Crystal & Case & Theory & Remark & Nuclear quadrupole coupling constant C_Q of ¹⁷O [MHz] & η (EFG) \\
\hline
low-density a-InGaZnO4 model with ρ = 5.53 g·cm⁻³ & O atom (bonded to 1 In, 1 Ga and 1 Zn; to 2 In, 1 Ga and 1 Zn without the defect; 3.93 Å from the defect) at interstitial H (charge +1; as a hydroxyl; nearest metals Zn at 2.4 Å, Zn at 2.5 Å, Zn at 2.7 Å, In at 3.1 Å and Ga at 3.4 Å) & r2SCAN meta-GGA & such values missed their lab check; a learned potential made the glass; includes a lasting rearrangement of the glass & -4.18 & 0.44 \\